[rev-vdW-DF2] cleavage of oxygen from surface-bound WO₂, with WO and O both staying adsorbed, on tetragonal WSi₂(112) terminated by silicon (remark: this method puts whole depositions too far uphill; the surface itself rearranges): ΔE of reaction with adsorbates at infinite separation = 0.23 eV
[rev-vdW-DF2 with HSE06 band edges] c-BP, Cr interstitial, chemical potentials referenced to the elemental phases (remark: a lower state may be missing; not checked against measurements): defect formation energy at mid-gap = 3.72 eV, stable charge state q at midgap EF = 0.00 e
[PBE0-D3(BJ)/SMD//B3LYP-D4 with 12 explicit outer waters] acid dissociation [TiF₂(OH)₂(H₂O)₂] ⇌ [TiF₂(OH)₃(H₂O)]⁻ + H⁺ in water (remark: the same calculation in ωB97M-V/SMD missed its lab check; the method's mean absolute error on like measurements is 2.2 log units): acid ionization constant (pK_a) at 25 °C = 5.9
[optB88-vdW//r²SCAN+rVV10] amorphous Ta₂O₅ with 4.7×10¹⁴ OH/cm², reaction [C4H9S]* + MoCl5 → Cl* + [C4H9S]MoCl4 at a full inhibitor layer of butanethiol (bound by BuSH + OH* → C4H9S* + H2O; 3.1 per nm²), 1.27 nm² of surface per supercell (remark: not checked against measurements; one patch of a glass that a learned potential made; other bonds change too; the separated products may be too high; the slab has a lower form): overall energy change of reaction from isolated reactants to isolated products = -0.34 eV
[HSE06 on r²SCAN geometries] amorphous In-Ga-Zn oxide (In:Ga:Zn = 2:1:1), O atom (bonded to 2 In, 1 Ga and 1 Zn; 2.86 Å from the defect) at interstitial H (charge -1; as H on metal; nearest metals Ga at 1.8 Å, In at 2.1 Å, Zn at 2.6 Å, Zn at 2.7 Å and In at 3.0 Å) (remark: such values missed their lab check; a learned potential made the glass; usually not the lowest form at this charge): C_Q(¹⁷O) = 3.00 MHz
[DFT (r2SCAN)] an O vacancy with 2 Al in place of 2 Hf beside it near the interface of amorphous HfO2 on amorphous In2O3, 0.0 Å into the amorphous HfO2 from interface 1 (remark: one site in one model; a lower structure may be missing; not checked against measurements): passivation reaction energy (negative if exothermic) exchanging atoms with fcc Al and hcp Hf (Fermi level at mid-gap of amorphous In2O3) = 6.76 eV
[r²SCAN+rVV10] O-substitutional F in freestanding ML SnO (remark: not checked against measurements): formation energy when neutral (from F2 gas and O2 gas) = 0.31 eV
[RPBE on rescaled r²SCAN geometries] RhAl (space group Pm3̄m, cubic), unsupported (100) film with a thickness of 3.13 nm, made, 21 atomic layers, symmetric Al termination (remark: this method missed its lab check on elements' work functions): Φ = 3.89 eV
[r²SCAN with semicore states] amorphous In-Ga oxide (In:Ga = 2:1), O atom (bonded to 2 In and 1 Ga at 1.88 to 2.14 Å), defect-free, quenched sample 1 (remark: such values missed their lab check; a learned potential made the glass): C_Q(¹⁷O) = 5.52 MHz
[HSE06-D3//r²SCAN+rVV10] Ti(C5Me5)(OMe)3 adsorbed on hydroxylated α-Al2O3(0001), with 15.3 bridging OH per nm², molecular adsorbate, areal density 0.73 nm⁻² (remark: not checked against measurements): E_ads (negative for stable adsorption) = -1.22 eV
[HSE06 on r²SCAN geometries] InGaZnO₄ (amorphous), Ga atom (bonded to 4 O; 3.02 Å from the defect) at interstitial H (charge +1; as a hydroxyl; nearest metals Ga at 2.4 Å, Ga at 2.5 Å, Zn at 2.7 Å, Ga at 3.0 Å and Ga at 3.1 Å) (remark: such values missed their lab check; a learned potential made the glass): C_Q(⁷¹Ga) = 10.1 MHz
[ωB97M-V//r²SCAN+rVV10] amorphous Si₃N₄ with 4.3 NH₂ and 4.3 NH per 100 Å² of surface, reaction N-H* + Ru(tmm)(CO)3 → N-Ru(CO)3(tmm·H)* (Ru(tmm)(CO)3 = tricarbonyl(trimethylenemethane)ruthenium) at a full inhibitor layer of butyltrihydroxysilane (bound by Si(nBu)(OH)3 + NH2* → SiC4H11O3* + NH3; 3.4 per nm²), 1.16 nm² of surface per supercell (remark: not checked against measurements; from a constrained structure, not a true saddle; its edge-sharing tetrahedra may be unusually reactive; one patch of a glass that a learned potential made; the slab has a lower form): ETS relative to the separated reactants = 3.89 eV, transition-state energy relative to the adsorbed state = 4.51 eV, TS energy on the inhibited surface relative to that on the uninhibited surface, each at its best site = 3.34 eV
[r²SCAN+rVV10] a single Co adatom at a B step (with a triangular microfacet) of Pt(111) (remark: this method missed its lab check on barriers; the slab's magnetism may be an artefact): upper-terrace surface diffusion activation energy, hop mechanism = 0.208 eV, ledge diffusion barrier, hopping at the foot of the step = 0.358 eV, activation energy for hopping down over the step edge, starting at the upper edge = 0.500 eV, ES barrier for descent by hopping, E_saddle(step) − E_saddle(terrace) = 0.372 eV, step-descent barrier by exchange, from the upper step edge = 0.435 eV, ES barrier for descent by exchange, E_saddle(step) − E_saddle(terrace) = 0.307 eV
[RPBE//rev-vdW-DF2] surface reaction CHCC_ads → CH_ads + C2_ads over W(110): ETS − EIS, with the adsorbed reactant as initial state = 0.34 eV
[DFT (r2SCAN)] 2H-MoS2 (space group P63/mmc), Cl on S's site next to interstitial H, 2H polytype, at the measured lattice, charge 0: mean Bader charge on 2 S atoms at 3.6 Å from the defect centre = -0.62 e, mean Bader charge on 2 Mo atoms at 3.9 Å from the defect centre = 1.24 e, mean Bader charge on 2 S atoms at 4.5 Å from the defect centre = -0.64 e, Bader charge on a single S atom at 4.6 Å from the defect centre = -0.60 e, mean Bader charge on 2 Mo atoms at 4.9 Å from the defect centre = 1.23 e
[DFT (PBEsol)] TiN (space group Fm3̄m, cubic), (223) slab, miscut from nitrogen-terminated (111), not reconstructed, energetically preferred edge in PBEsol at the middle of the chemical potential range, most undercoordinated atom N with 3 neighbors, 0.33 N atoms per period short of the bulk-plus-terrace count (remark: not checked against measurements): WF = 6.01 eV [lab value: TiN (Fm-3m): work function = 4.6 eV]
[HSE06-D3(BJ)//r²SCAN+rVV10] amorphous SiO₂ with a surface OH concentration of 4.1 × 10¹⁴ cm⁻², etch step (*O)3SiCl + HCl(g) + H2O(g) → (*O)2SiCl2 + *OH + H2O(g) (HCl breaking the Si-O back bond, with H2O as the proton's relay), initial d(Si-O) = 1.60, 1.62, 1.64 Å and d(Si-Cl) = 2.04 Å at the reacting Si, 1.64 Å bond broken, cell area 1.45 nm² (remark: not checked against measurements; one patch of a glass that a learned potential made; one site of one small amorphous model; the reference surface relaxed to a lower form; the surface is metastable, as it has a lower form): combined adsorption energy E_ads of both molecules in the pre-reaction complex (negative if favourable) = -1.04 eV, relative energy of the separated products (separated reactants = 0) = -0.92 eV, ΔEr for the most favorable site identified (isolated reactants → isolated products) = -0.98 eV, reaction energy before product desorption (relative to isolated reactants) = -1.69 eV, desorption energy of the gas-phase product = 0.77 eV
[r²SCAN with HSE06 band edges] beta-Ga₂O₃, C interstitial (remark: a lower state may be missing): zero-phonon energy for hole capture at a centre of charge 0 = 2.86 eV, lattice reorganization energy λ (h⁺ capture, initial q = 0) = 1.10 eV, ⟨ħω⟩ (h⁺ capture, initial q = 0) = 92 meV, lower bound on the HR factor for hole capture at charge 0 = 11.9, classical barrier ΔEb for non-radiative hole capture in the 0 charge state = 0.71 eV, free-to-bound emission linewidth at 300 K (hole capture in charge state 0) = 0.77 eV
[LAK + a wind-force scattering model] Al (space group Fm-3m), jump of one solute Si atom into a neighboring Al vacancy, 2.83 Å jump with fractional vector 0, 0.5, 0.5 (remark: the same calculation in r2SCAN missed its lab check): electromigration wind-force coefficient K, Z*_wind × ρ, with j parallel to the jump vector (negative = force in the direction of electron flow) = -290 uOhm cm
[HISS] monoclinic HfO2 (space group P21/c), C on O's site next to interstitial H, on the O site with 3 Hf neighbours at a mean 2.08 Å, net spin 1 μB at charge +2 and 0 μB at charge +1 (remark: it has rearranged away from the named sites; one charge is never the lowest (negative U); such barriers missed their lab check, and real ones can be far lower): height of the crossing point above the initial-state minimum in the configuration coordinate diagram, electron capture at q = +2 = 1.37 eV, Marcus electron-capture barrier, q = +2 = 1.09 eV
[ωB97M-V//ωB97X-D3(BJ)] gas-phase dissociative ionization e⁻ + SnMe(OH) → Sn(OH)⁺ + CH3 + 2 e⁻ (remark: not checked against measurements): Eth (thermochemical, 0 K) = 9.15 eV
[optB88-vdW//rev-vdW-DF2] the reaction Ru(Me-amd)2(CO)2* → Ru(CH3NC(CH3)NCH2)(Me-amd)(CO)2* + H* on Ru(0001) precovered with 10.1 H per nm², 1.59 nm² cell, Me-amd: N,N'-dimethylacetamidinate (remark: the same calculation in rev-vdW-DF2 missed its lab check on clean surfaces' barriers; the search may have missed a lower arrangement of the layer; it binds differently on the clean surface): ΔEa,app (covered − clean), with gas-phase reference states = 0.77 eV
[DD-PBE0 on HSE06 geometries] diamond cubic Si, substitutional Rh atom, charge 0, spin 1/2, about C3v symmetry, nucleus: Si with 4 Si at 2.34 to 2.35 Å, 2.34 Å from the atom with the most spin, mean of 3 alike (remark: sensitive to the k-mesh): Voronoi spin population of the atom = 0.016 electrons
[r²SCAN+rVV10//rev-vdW-DF2] ZrAl3 (space group I4/mmm), (103) surface, outer planes as cut: Al/Al/Al/Al at depths of 0.0/0.4/0.8/1.2 Å, number 2 by rising energy of 2 such terminations, which differ deeper down, axes: 4.0 × 4.0 × 17.3 Å (remark: not checked against measurements): surface formation energy (at mid-range chemical potentials) = 1.77 J/m^2
[ωB97X-D3(BJ)] gaseous CoO, name: cobalt monoxide: Co–O separation = 1.611 Å
[transition-state theory on r²SCAN+rVV10] hydroxylated ZrO₂(1̄11) in the monoclinic phase, with 4.5 bridging OH/nm², reaction O-H* + Ru(EtCp)2 → O-Ru(EtCp)* + EtCpH (Ru(EtCp)2 = bis(ethylcyclopentadienyl)ruthenium) at a full inhibitor layer of trimethoxy(propyl)silane (bound by Si(nPr)(OMe)3 + H* → SiC5H13O2* + CH4O; 2.3 per nm²), less one molecule per cell,, A = 1.33 nm², P = 10 Pa (remark: not checked against measurements; with estimated vibrations): log10 of the net rate per site in s⁻¹ at 150 °C, for this reaction in the absence of competing ones = -23.5, log10 of the net rate per site in s⁻¹ at 250 °C, for this reaction in the absence of competing ones = -19.3, log10 of the net rate per site in s⁻¹ at 350 °C, for this reaction in the absence of competing ones = -16.5
[transition-state theory on ωB97M(2)//PBE0-D3(BJ)] the gas-phase reaction BCl2(NHMe) → BHCl2 + HN=CH2 (remark: not checked against measurements): lg(k∞/s⁻¹) at T = 200 °C = -18.1, lg(k∞/s⁻¹) at T = 300 °C = -12.6, lg(k∞/s⁻¹) at T = 400 °C = -8.8
[r²SCAN+rVV10] bare copper(111), reaction Hf(NEtMe)4 → C12H31HfN4* + H* (by C-H scission; Hf(NEtMe)4 = tetrakis(ethylmethylamido)hafnium) at a full inhibitor layer of acetylacetone (enol) (bound by Hacac → C5H7O2* + ½ H2; 2.7 per nm²), 1.48 nm² of surface per supercell (remark: not checked against measurements; the inhibitors move aside, over an unknown barrier): ETS relative to the separated reactants = 0.58 eV, transition-state energy relative to the adsorbed state = 1.75 eV, TS energy on the inhibited surface relative to that on the uninhibited surface, each at its best site = 1.90 eV
[B2GP-PLYP-D3(BJ)//ωB97X-D3(BJ)] dissociative ionization of gas-phase InClI₂ by electron impact to give InClI⁺ + I + 2e⁻ (remark: not checked against measurements): Eth (thermochemical, 0 K) = 10.29 eV
[r²SCAN+rVV10] AlF₃/α-AlF₃(011̄2) with one AlF₃ unit added, reaction Al* + 3 F* + NH3(g) → AlF3(NH3)(g) at the added Al atom (originally bonded to 5 F), periodic surface cell, 1.92 nm² in area (remark: not checked against measurements): total reaction energy per atom removed = 1.64 eV
[ωB97M-V/SMD//B3LYP-D4] the aqueous reaction HCl + Ti(OH)3(NH2) → NH3 + TiCl(OH)3, undissociated molecules at 1 mol/L in pure water, no explicit solvent (remark: checked against only a few measurements): ΔG at 25 °C = -49.4 kJ/mol, electronic reaction energy ΔE = -42.6 kJ/mol
[r²SCAN+rVV10] 12-formula-unit anatase TiO₂ cell containing 2 Er_Ti and 1 oxygen vacancy (V_O), most stable configuration found, fully relaxed cell, P1 symmetry (remark: not checked against measurements; 4f levels left out): O contribution to the valence band maximum = 0.94, fractional contribution of titanium to the conduction band edge = 0.92, fractional contribution of oxygen to the conduction band edge = 0.07